Computed values

[r²SCAN] Ba18Y11RhMo6O54 [P-1]: formation energy = -3.1 eV/atom
[r²SCAN+rVV10] LiGdGe30Te24Se8 [Cm]: formation energy = -0.2 eV/atom
[r²SCAN] Cs2PbHf2O6 [P21/c]: formation energy = -2.7 eV/atom
[r²SCAN] Zr2TiN [Immm]: formation energy = -1.0 eV/atom
[r²SCAN] Ti8N11 [C2/m]: formation energy = -1.5 eV/atom
[r²SCAN] Lu6Zr21C26 [R-3m]: formation energy = -0.8 eV/atom
[r²SCAN] Mg(BF4)2 [I4/m]: formation energy = -3.3 eV/atom
[r²SCAN] Ru14B9 [P-6]: formation energy = -0.2 eV/atom